Formula  Symmetry  System  Functional  Lattice constant a [Å]  Lattice constant b [Å]  Lattice constant c [Å]  Mean distance from the doped site to its 4 nearest neighbours [Å]  Change in volume per atom [%]
orthorhombic InN2Sc  #31  sulfur replacing nitrogen (next to 1 In and 3 Sc), 1 in 16  r²SCAN  3.550  7.017  5.002  2.489  3.939
monoclinic GeSi2  #8  phosphorus replacing silicon (site 5 of 8), 3.12% P  PBE  20.35  3.921  6.816  2.393  -0.368